First-principles data

1. Co₇Al₁₂ (#2), aluminum-site germanium (GeAl) (site 4 of 6), 1 in 24: HSE (remark: doubtful: it includes the strain energy of another functional's geometry) energy of substitution -0.06 eV
2. AgCu2AsSe2S2 (Fmm2): LC-ωPBE calculated E_gap 5.56 eV
3. L12 Ni₃Fe, nickel-site sodium (NaNi), 1 in 24: r²SCAN electronic DOS in a window of about ±0.4 eV centered on the Fermi energy 0.575 states/eV per atom, electron spin polarization in an energy window around EF -58.00 %, net spin magnetisation per cell 41.01 μ_B, largest atomic spin magnetic moment 3.216 μ_B
4. LaYbH₂O₄ (#6): r²SCAN conduction-band effective mass 0.56 m0
5. RuCoCuAl (#216): GGA-PBEsol electronic DOS in a window of about ±0.4 eV centered on the Fermi energy 1.136 states/eV per atom, electron spin polarization in an energy window around EF -33.57 %, largest atomic spin magnetic moment 1.004 μ_B
6. Mg₃Y₃AgCuZn (#143), zinc-site indium (InZn), 1 in 6: r²SCAN a 7.561 angstrom, cell parameter along the c axis 4.124 angstrom, avg. dopant–NN distance (9 neighbors) 3.087 angstrom, atomic volume change ΔΩ/Ω0 0.756 %
7. CuSnBiSe₃ (#11): r²SCAN hole effective mass (harmonic mean over directions) 0.322 m0
8. hexagonal magnesium diboride, magnesium-site niobium (NbMg), 25% Nb: GGA-PBEsol electronic DOS in a window of about ±0.4 eV centered on the Fermi energy 0.287 states/eV per atom